First-principles data

Crystal; Space group; System; Theory; Result
MgCd4Te5; R3m; +1.5% uniaxial strain along [1-100]; r2SCAN+rVV10; "energy relative to the unstrained cell 0.931 meV/atom; uniaxial stress, positive in tension 0.586 GPa"
Ga3Sc2La; P4/mmm, #123; +1.6% biaxial strain in the (001) plane; DFT (PBEsol); computed band gap 0.00 eV